DFT results

rev-vdW-DF2 run on the reaction Ru(C2H5)Cp(CO)2* + O* → Ru(C2H5)Cp(CO)* + CO2* on Ru(0001) precovered with 7.5 O per nm², 1.59 nm² cell (remark: the barrier may be too low, as DFT didn't follow the whole path) finished: Ru-C bond length in the transition state (breaking bond) = 3.01 Å, C–O distance in the transition state, forming bond = 1.75 Å, abs(ν_imag) at the TS, rigid slab = 451 cm⁻¹, net atomic Bader charges summed over the adsorbate in the transition state = -0.69 e, ZPVE correction to the forward barrier height = -0.06 eV
transition-state theory on r2SCAN+rVV10 run on otherwise hydrogen-covered germanium (001)-(2×1) surface, reaction Ge2H6(g) → GeH3* + GeH3* (dissociative adsorption) at the two atoms of one dimer (bare Ge and bare Ge), A = 2.56 nm² per surface cell (remark: this method missed its lab check on barriers) finished: log10 of the rate in s⁻¹ per unoccupied site for gas-phase reactant at 1 Torr crossing the barrier at 300 °C = -1.8, log10 of the rate in s⁻¹ per unoccupied site for gas-phase reactant at 1 Torr crossing the barrier at 400 °C = -1.2, log10 of the rate in s⁻¹ per unoccupied site for gas-phase reactant at 1 Torr crossing the barrier at 500 °C = -0.8, log10 of the rate constant in s⁻¹ from the adsorbed state at 300 °C = 5.0, log10 of the rate constant in s⁻¹ from the adsorbed state at 400 °C = 6.1, log10 of the rate constant in s⁻¹ from the adsorbed state at 500 °C = 6.9
ωB97X-D3(BJ) run on the transition state of the gas-phase ligand exchange TaI5 + AlH3 → TaHI4 + AlH2I, singlet path, step 2 of 2 finished: Ta-I bond length (bond that breaks during the reaction) = 2.90 Å, MBO(Ta–I) for the bond broken during the reaction = 0.63, Al-H bond length (bond that breaks during the reaction) = 1.86 Å, MBO(Al–H) for the bond broken during the reaction = 0.24, d(Ta–H) for the bond formed by the reaction = 1.78 Å, Mayer bond order of the Ta–H bond formed in the reaction = 0.65
HSE06 on r2SCAN+rVV10 geometries run on free-standing (001)-oriented anatase TiO₂ film (I41/amd, 4 cation layers thick), clean surface (remark: not checked against measurements) finished: surface energy (mean of both faces) = 1.10 J m⁻², vacuum-level difference ΔE_vac between the two sides (absolute value) = 0.00 eV
PBEsol on r2SCAN+rVV10 geometries run on isolated slab of 6 cation layers cut parallel to the (001) plane of β-Ga₂O₃ (space group C2/m), Miller indices referred to a 12.2 × 3.0 × 5.8 Å cell, 2×1 surface cell, 1 NH₃ adsorbed per 37 Å² cell on each surface (remark: not checked against measurements) finished: surface energy (mean of both faces, relative to the crystal and free NH3 at 0 K) = 0.56 J m⁻², energy relative to the bulk β (C2/m) phase and free NH3 at 0 K = 108.0 meV per cation, adsorption energy per NH₃ relative to the bare film (negative if favorable) = -2.000 eV
r²SCAN run on alpha-alumina, substitutional Mg impurity at the Al site finished: unpaired-spin count for q = 0 = 1, unpaired-spin count for q = -1 = 0.0
DD-r2SCAN run on alpha-quartz SiO2 [P3221], Hg on Si's site, net spin 0 μB at charge 0 and 1 μB at charge -1, in a metastable form at charge -1 (remark: a lower electronic state was found; other motions may carry the capture; the carrier changes its orbital on the way; one vibration describes it poorly; such barriers missed their lab check, and real ones can be far lower) finished: Marcus-theory energy barrier to hole capture, initial charge -1 = 0.00 eV
r2SCAN with semicore states run on amorphous In-Ga-Zn-O (In:Ga:Zn = 1:3:2), Ga atom (bonded to 4 O at 1.84 to 1.87 Å), defect-free quenched configuration #3 (remark: such values missed their lab check; a learned potential made the glass; the sign means little, as η is near 1) finished: nuclear quadrupole coupling constant C_Q of ⁷¹Ga = 8.7 MHz
HSE06 on r2SCAN+rVV10 geometries run on Ti-doped m-HfO₂ (P21/c), 6.25 cat% Ti, fully relaxed, single Hf₃₀Ti₂O₆₄ SQS (remark: not checked against measurements) finished: energy relative to the polar o-phase (Pca2_1) = -73.5 meV per formula unit
HSE06 on r2SCAN geometries run on amorphous In-Ga-Zn oxide (In:Ga:Zn = 2:3:1), Ga atom (bonded to 4 O; 3.63 Å from the defect) at an O vacancy holding one H (charge -1; as H on metal; the missing O was bonded to 1 In and 2 Ga; nearest metals Ga at 1.6 Å, Ga at 2.2 Å, In at 2.5 Å, Ga at 2.7 Å and Ga at 3.5 Å) (remark: such values missed their lab check; a learned potential made the glass; it may ionize in a larger cell; metals trap two of the electrons, and in HSE06 such forms are almost never as stable as charge +1) finished: nuclear quadrupole coupling constant C_Q of ⁷¹Ga = 23.2 MHz
HSE06 on r2SCAN+rVV10 geometries run on GaN in the flat-layer P6_3/mmc-type hexagonal structure (planarity imposed), 4.17% of cation sites occupied by B, Ga₄₆B₂N₄₈ SQS supercell, one configuration, coherent with wurtzite (0001) at 0% biaxial strain (remark: not checked against measurements) finished: anion-aligned VBM shift from the wurtzite film = 0.00 eV, conduction band minimum relative to that of the wurtzite film, aligned at the anions = 0.09 eV
transition-state theory on r2SCAN+rVV10 run on bare Cu(111), reaction AlHMe2 → AlMe2* + H* (AlHMe2 = hydridodimethylaluminium), 0.88 nm² cell, gas at 10 Pa (remark: this method missed its lab check on sticking probabilities; no saddle was found) finished: log10 of the reactive uptake coefficient at 250 °C = 0.0
PBE0-D3(BJ)//ωB97X-D3(BJ) run on post-reaction complex for the gas-phase ligand metathesis Rh(CH₂CHCH₂)₃ + SiH₂Cl₂ → RhH(CH₂CHCH₂)₂ + SiHCl₂CH₂CHCH₂, in the singlet electronic state (remark: not checked against measurements) finished: ΔH_298 with respect to the isolated reactants = -71.7 kJ/mol
HSE06 on r2SCAN geometries run on InGaZnO₄ in a low-density amorphous state at 5.24 g/cm³, Zn atom (bonded to 4 O; 2.46 Å from the defect) at an O vacancy holding one H (charge -1; as H on metal; the missing O was bonded to 2 In and 1 Zn; nearest metals In at 1.6 Å, In at 1.8 Å, Zn at 2.2 Å, Zn at 2.6 Å and In at 3.4 Å) (remark: such values missed their lab check; a learned potential made the glass; metals trap two of the electrons, and in HSE06 such forms are almost never as stable as charge +1) finished: ⁶⁷Zn quadrupole coupling C_Q (eQV_zz/h) = 20.7 MHz
RPBE//rev-vdW-DF2 run on scission of surface-bound AlH₂(CH₂CHCH₂) into surface-bound AlH₂ and CH₂CHCH₂ on the Al/Co termination of CoAl(110) (remark: this method puts whole depositions too far uphill) finished: Δ_rE for separately adsorbed species = 0.15 eV
rev-vdW-DF2 run on β-Si3N4(0001) with 6.0 NH2 and 6.0 NH per nm², band of the O-C stretch of CH3 bonded to O (one mode per cell) at the reacting site after the step N-H* + Hf(MeCp)2Me(OMe) → N-Hf(MeCp)2(OMe)* + CH4, 1.5 nm² cell (remark: such values missed their lab check in r2SCAN+rVV10; the product may have lower forms) finished: ν̃_harm = 1111 cm⁻¹
HISS run on monoclinic hafnium oxide [No. 14], substitutional Mo impurity at the Hf site, N↑ − N↓ equivalent to 2 μB at q = -2 and 1 μB at q = -3 (remark: one charge is never the lowest (negative U); one charge would lose its carrier to a band; this method missed its lab check) finished: ε(2-/3-) − E_v = 6.63 eV, E_c − ε(2-/3-) = -0.05 eV
B2GP-PLYP-D3(BJ)//ωB97X-D3(BJ) run on gaseous FeH, name: iron monohydride (remark: not checked against measurements; spin-contaminated) finished: ionization energy without geometry relaxation = 7.19 eV, IP_ad = 7.20 eV, E(neutral) − E(anion) with both at the neutral equilibrium geometry = 0.78 eV, EA_ad = 0.86 eV
PBE0-D3(BJ) run on gas-phase reaction Ga(iPr-amd) + H2O → Ga(OH) + HiPr-amd, iPr-amd: N,N'-diisopropylacetamidinato finished: transition-state imaginary wavenumber (magnitude) = 67 cm⁻¹, breaking O-H bond length in the transition state = 1.044 Å, breaking Ga-N bond length in the transition state = 2.880 Å, d(N-H) of the forming bond in the transition state = 1.548 Å, d(Ga-O) of the forming bond in the transition state = 2.219 Å
rev-vdW-DF2 run on the reaction TiCpCl2* → TiCl2* + (Cp)* on Si-terminated C49-TiSi2(021) (axes a < c < b) (remark: this method puts whole depositions too far uphill; the surface itself rearranges) finished: Δ_rE for separately adsorbed species = 1.26 eV
CCSD(T)//ωB97X-D3(BJ) run on dissociative electron capture by gaseous HfH₄ to give HfH₃⁻ and atomic hydrogen (remark: not checked against measurements; a ground state's spin is unsure; spin-contaminated) finished: thermochemical threshold at 0 K = 2.75 eV
r²SCAN run on indium zinc oxide (amorphous, 5 In per 1 Zn), H atom (of a hydroxyl; nearest O at 0.982 and 1.85 Å; its O has Zn at 2.06 Å (which has 4 O), In at 2.23 Å (6 O), In at 2.28 Å (5 O)) at interstitial H (charge +1; as a hydroxyl; nearest metals In at 2.4 Å, Zn at 2.5 Å, In at 2.6 Å, Zn at 2.9 Å and In at 3.2 Å) (remark: such values missed their lab check, which had only other elements; a learned potential made the glass) finished: C_Q(²H) = 0.247 MHz, electric field gradient asymmetry parameter = 0.06
r²SCAN run on polar orthorhombic (Pca21) HfO2 with Lu on 12.5% of the cation sites and compensating vacancies on 3.12% of the O sites, stress-free, one quasi-random Hf28Lu4O62 cell, single domain, axis 1 the long one and 3 along the polarization as counted from fluorite (remark: not checked against measurements) finished: stiffness coefficient C44 = 79 GPa, stiffness coefficient C55 = 63 GPa, stiffness coefficient C66 = 105 GPa
ωB97X-D3(BJ) run on reactant complex of the gas-phase ligand exchange Rh(C2H4)2(acac) + BH3 → RhH(C2H4)2 + BH2OC(CH3)(CHC(CH3)(O)), singlet; acac: acetylacetonate finished: d(B–O) for the bond formed by the reaction = 3.03 Å, Mayer bond order of the B–O bond formed in the reaction = 0.00